GaHfSe (P4/nmm, no. 129) / r2SCAN / nearest neighbours (Ga–Ga): 2.58 Å / nearest neighbours (Hf–Se): 2.75 Å
AgPuH₂Cl₈ (P1̄, no. 2) / r2SCAN+rVV10 / band centre from the valence band top (filled shells, H 1s): -5.19 eV / electrons per atom (filled shells, Cl 3p): 5.3 / band centre from the valence band top (filled shells, Cl 3p): -1.97 eV
BaMg2ZnSe4 (Cmcm) / r2SCAN+rVV10 / shear modulus: 25.9 GPa / Young's modulus: 67.2 GPa / Poisson ratio: 0.29 / density: 4.90 g/cm³ / hydrostatic bulk modulus: 53.9 GPa / universal anisotropy index: 1.1
BaNiSi₂ (R3̄m, no. 166) / r2SCAN / wavelength (dip in reflectance): 530 nm / reflectance (dip in reflectance): 34 %